Sn$_{2}$PtNiLa (space group P4/nmm, #129) / PBEsol / ΔE$_{f}$: -0.76 eV/atom
TiCs$_{3}$F$_{6}$ (space group I4/mmm, #139) / PBEsol / net spin moment: 0.10 Bohr magnetons per atom
NbWMoTe6 (space group Cm) / rVV10 / electronic DOS in a window of about ±0.2 eV centered on the Fermi energy: 0.496 states/eV per atom
Nb2MoReS8 (space group P3m1) / HSE06 / net spin moment: 0.19 Bohr magnetons per atom